Calculated properties

single O2 molecule in an interstitial position in low-density (5.24 g/cm³) amorphous InGaZnO4, site: beside a void, form at q = 0: triplet O2, metal bonds: none on either O; HSE06 (relaxed in HSE06) (remark: a learned potential made the glass; not checked against measurements, and a related check on crystals missed; one site in one model); U_eff 0.15 eV